Computed values

r2SCAN gives intermetallic Ca2Pt4ZnSn3 (P-4m2) a Vzz at the Ca nucleus of 1.23 ×10²¹ V/m², an EFG asymmetry (Ca) of 0.07, an unsigned quadrupole coupling constant (QCC) of Ca of 1.21 MHz, a highest Ca NQR frequency of 0.260 MHz, a Vzz at the Zn nucleus of 0.52 ×10²¹ V/m² and an EFG asymmetry (Zn) of 0.00.
r2SCAN gives Ca2IrPd3Si4 (P-4m2) an orbital-resolved DOS at EF for Ca 3d (eV⁻¹ per Ca atom) of 0.31, an orbital-resolved DOS at EF for Ir 5d (eV⁻¹ per Ir atom) of 0.47, an orbital-resolved DOS at EF for Pd 4d (eV⁻¹ per Pd atom) of 0.20 and an orbital-resolved DOS at EF for Si 3p (eV⁻¹ per Si atom) of 0.35.